First-principles data

* reaction Rh(acac)2* → Rh(CH3C(O)CC(CH3)O)(acac)* + H* on Al/Rh-terminated RhAl(110), acac: acetylacetonate: RPBE//rev-vdW-DF2 (remark: the barrier may be far too high, as the path may not begin at the reactant's lowest pose) activation barrier from the adsorbed reactant 0.32 eV
* SiFN(CH₃)₂* → SiN(CH₃)₂* + F* on the Si-terminated NiSi₂(111) surface: optB88-vdW//rev-vdW-DF2 (remark: the same calculation in rev-vdW-DF2 missed its lab check) activation barrier from the adsorbed reactant 0.96 eV
* surface reaction cyclo[CH(SiI)CHCHCHCH](ads) → cyclo[CH(Si)CHCHCHCH](ads) + I(ads) on tetragonal MoSi₂(112) (Si termination): RPBE//rev-vdW-DF2 (remark: close to its periodic image, so may depend on the cell's size; the saddle is mainly another motion than the bond's breaking) activation barrier from the adsorbed reactant 0.57 eV
* elementary step Ta(NH₂)F₂* → Ta(NH)F₂* + H* on the N-terminated (101̄1) surface of ε-phase TaN: r2SCAN+rVV10//rev-vdW-DF2 (remark: the same calculation in rev-vdW-DF2 missed its lab check) activation barrier from the adsorbed reactant 1.18 eV
* reaction Ti(CH3CH(CH3)O)(CH3C(CH3)O)* → Ti(CH3CH(CH3)O)* + CH3C(CH3)O* on Si/Ti-terminated C54-TiSi2(131) (axes a < b < c): r2SCAN+rVV10//rev-vdW-DF2 (remark: the same calculation in rev-vdW-DF2 missed its lab check; the saddle has no imaginary mode on a rigid slab; the barrier may be too low, as DFT didn't follow the whole path) activation barrier from the adsorbed reactant 2.02 eV
* H scission step SiH₂OC(CF₃)(CHC(CF₃)(O))* → SiHOC(CF₃)(CHC(CF₃)(O))* + H* on the (0001) facet of Ru: rev-vdW-DF2 (remark: this method missed its lab check) activation barrier from the adsorbed reactant 0.05 eV
* reaction Ti(N(CH3)2)2Cl2* → Ti(N(CH3)2)2Cl* + Cl* on Al-terminated Al3Ti(110): rev-vdW-DF2 (remark: this method missed its lab check) activation barrier from the adsorbed reactant 0.53 eV, energy of the transition state relative to the gas-phase reactant -1.65 eV
* reaction Mo(Cp)* → Mo(cyclo[CCHCHCHCH])* + H* on Mo(110): optB88-vdW//rev-vdW-DF2 (remark: the same calculation in rev-vdW-DF2 missed its lab check; the barrier may be too low, as DFT didn't follow the whole path) activation barrier from the adsorbed reactant 0.74 eV
* CH₂C* dissociation into CH₂* and C* on the Al/Sc-terminated Al₃Sc(111) surface: rev-vdW-DF2 (remark: this method missed its lab check) activation barrier from the adsorbed reactant 1.68 eV
* H scission step AlH₃(N(CH₃)₃)* → AlH₂(N(CH₃)₃)* + H* on the (111) facet of Cu: optB88-vdW//rev-vdW-DF2 (remark: the same calculation in rev-vdW-DF2 missed its lab check; it probably has a faster way to split) activation barrier from the adsorbed reactant 0.11 eV, energy of the transition state relative to the gas-phase reactant -1.40 eV
* reaction Rh(C2H4)2(Cp)* → Rh(C2H4)(Cp)* + C2H4* on Rh(111) precovered with 5.7 NH per nm², periodic surface cell of 1.57 square nanometres: r2SCAN+rVV10//rev-vdW-DF2 (remark: the same calculation in rev-vdW-DF2 missed its lab check on clean surfaces' barriers; the slab's lower magnetic state isn't used) activation barrier from the adsorbed reactant 1.68 eV, energy of the transition state relative to the gas-phase reactant 0.62 eV
* loss of one H atom from adsorbed Ti(NH)Cl to the N/Ti-terminated TiN(100) surface, leaving TiNCl* and H*: optB88-vdW//rev-vdW-DF2 (remark: the same calculation in rev-vdW-DF2 missed its lab check; the barrier may be too low, as DFT didn't follow the whole path) activation barrier from the adsorbed reactant 0.98 eV